First-principles data

Neutral F_i in trigonal RbHgBiBr6 (P312) (27-atom supercell) was studied in GGA-PBEsol, where its largest shift of a host atom equals 1.839 Å.
Neutral C_i in hexagonal Mo3Cr2N5 (P-6m2) (40-atom supercell) was studied in r²SCAN, where its largest shift of a host atom equals 0.593 Å.